DFT results

rev-vdW-DF2 gives Ru(CH2CHCHCH2)(PhEt) adsorbed on Ru(0001) precovered with 7.5 CO per nm² (1.59 nm² cell, PhEt: ethylbenzene) (remark: an adsorbate's ring lies on the surface, and has nearly left its metal; an adsorbed state may be short-lived) a shortest bond from adsorbate Ru to surface Ru of 2.53 Å, a shortest C–Ru bond length between adsorbate and surface of 2.16 Å, a d_max(Ru-C) within the adsorbate of 2.24 Å and a longest C-C bond length in the adsorbate of 1.52 Å.